DFT (PBEsol) gives YNaSe2 (P-3m1) an enthalpy of formation of -1.7 eV per atom.
r2SCAN meta-GGA predicts that Fe5Zr (F-43m, no. 216) has an enthalpy of formation of -0.1 eV per atom.
DFT-LDA gives WHfMoO6 (P1) (remark: not the ground state; doubtful: it includes the strain energy of another functional's geometry) an enthalpy of formation of -2.3 eV per atom.
MS-PBEl predicts that WPbF6 (Fm-3m, no. 225) has an enthalpy of formation of -2.1 eV per atom.
mBEEF predicts that Al2LaYO6 (R-3, no. 148) has an enthalpy of formation of -3.5 eV per atom.
DFT (PBEsol) predicts that AlInPSb (R3m, no. 160) has an enthalpy of formation of -0.1 eV per atom.
r2SCAN meta-GGA gives Ba3OSe2 (P-3m1, no. 164) an enthalpy of formation of -2.4 eV per atom.
r2SCAN+D3(BJ) gives CaSr3BaO5 (Cm, no. 8) (remark: doubtful: it includes the strain energy of another functional's geometry) an enthalpy of formation of -3.0 eV per atom.
HSE06 hybrid DFT gives Al4BP5 (R3m, no. 160) an enthalpy of formation of -0.5 eV per atom.
SevenNet-l3i5 (machine-learned potential) predicts that YBiF6 (Fm-3m, no. 225) has an enthalpy of formation of -3.3 eV per atom.
HSE06 hybrid DFT predicts that stannite CdCu2GeS4 has an enthalpy of formation of -0.5 eV per atom.
r2SCAN meta-GGA predicts that PtIrGeSi (Pmc21, no. 26) has an enthalpy of formation of -0.6 eV per atom.
BLYP predicts that AlCu2Ag (P4/mmm, no. 123) has an enthalpy of formation of -0.1 eV per atom.
PET-OMat-S+D3(BJ) (machine-learned potential) predicts that Sc3CuP2Te2 (P-4m2, no. 115) (remark: doubtful: it relaxed to a cell whose proportions differ from the given one's by over 8%) has an enthalpy of formation of -0.8 eV per atom.
PBEsol+D3 gives SnInAu2Sr (Imm2, no. 44) (remark: doubtful: it includes the strain energy of another functional's geometry) an enthalpy of formation of -0.5 eV per atom.
HSE06 hybrid DFT gives GaPtLi (P63/mmc, no. 194) an enthalpy of formation of -0.8 eV per atom.
DFT-LDA predicts that SnSrSe2 (Cm, no. 8) has an enthalpy of formation of -1.3 eV per atom.
DFT (PBEsol) predicts that hexagonal Co2Ge has an enthalpy of formation of -0.2 eV per atom.
DFT (PBEsol) predicts that Na2CaHfTe4 (P2/m) has an enthalpy of formation of -1.0 eV per atom.
PET-OMat-S (machine-learned potential) predicts that In2LiKSe4 (I-4, no. 82) (remark: doubtful: it relaxed to a cell whose proportions differ from the given one's by over 8%) has an enthalpy of formation of -0.8 eV per atom.
DFT (PBEsol) predicts that BaNi2P4 (I4/mmm) has an enthalpy of formation of -0.7 eV per atom.
r2SCAN meta-GGA predicts that PdRu2W (P4/mmm, no. 123) has an enthalpy of formation of 0.0 eV per atom.
DFT (PBEsol) predicts that SnPt2Mg (I4/mmm, no. 139) has an enthalpy of formation of -0.6 eV per atom.
DFT-LDA gives Ga2InNAs2 (Imm2, no. 44) (remark: doubtful: it includes the strain energy of another functional's geometry) an enthalpy of formation of -0.1 eV per atom.
r2SCAN meta-GGA predicts that Cs2H2FBr3 (Fmm2, no. 42) has an enthalpy of formation of -1.6 eV per atom.
r2SCAN meta-GGA gives AlGa2AgLa (Imm2, no. 44) an enthalpy of formation of -0.5 eV per atom.
MS-B86bl gives Hg5STe4 (R3m) (remark: doubtful: it includes the strain energy of another functional's geometry) an enthalpy of formation of -0.2 eV per atom.
HSE06 hybrid DFT predicts that Hf3Se (Cmcm, no. 63) has an enthalpy of formation of -0.6 eV per atom.
PET-OMAD-S (machine-learned potential) gives Ru2MoSc3 (P4/mmm, no. 123) an enthalpy of formation of -0.2 eV per atom.
MS-PBEl gives Cd2As2O7 (C2/c) (remark: doubtful: it includes the strain energy of another functional's geometry) an enthalpy of formation of -1.2 eV per atom.
AM05 predicts that Be8SeO7 (P3m1, no. 156) (remark: doubtful: it includes the strain energy of another functional's geometry) has an enthalpy of formation of -2.2 eV per atom.
DFT (PBEsol) gives CdB2C2 (Pnnm, no. 58) an enthalpy of formation of 0.3 eV per atom.